Calculations on tetragonal Ca2GeSiN4 in I-4 with PET-OMAD-S+D3(BJ) (machine-learned potential) yield an enthalpy of formation of -1.21 eV/atom.

With HSE06, we obtain for Cu2ZnZrSe4 in I-4 an enthalpy of formation of -0.81 eV/atom.